[HSE] interstitial H near the interface of amorphous Al2O3 on bixbyite In2O3(001), 0.9 Å into the bixbyite In2O3 from interface 1, bonded to 1 O at charge +1, bonded to 1 Al + 1 In at charge -1 (remark: one site in one model; a metastable level; this method missed its lab check; includes rebonding): vertical level above valence band of bixbyite In2O3 (charge 0 to -1) = 3.33 eV, lattice relaxation energy following the vertical 0 → -1 transition = 1.47 eV, vertical level above valence band of bixbyite In2O3 (charge -1 to 0) = 0.53 eV, lattice relaxation energy following the vertical -1 → 0 transition = 1.34 eV, ΔQ (0/-1) = 6.8 amu^½ Å